First-principles data

Calculations on WRu2Zn [Fm-3m, No. 225] with AM05 yield an elastic constant C44 of 139.1 GPa, a Poisson's ratio (Hill average) of 0.316, a longitudinal speed of sound in a polycrystal of 5.771 km/s, a transverse speed of sound in a polycrystal of 2.995 km/s and an elastic Debye temperature of 417.0 K.

With MACE-MPA-0 (machine-learned potential), we obtain for SmMnGe [P4/nmm, No. 129] an elastic constant C44 of 37.06 GPa, a Poisson's ratio (Hill average) of 0.268, a longitudinal speed of sound in a polycrystal of 3.787 km/s, a transverse speed of sound in a polycrystal of 2.131 km/s and an elastic Debye temperature of 258.1 K.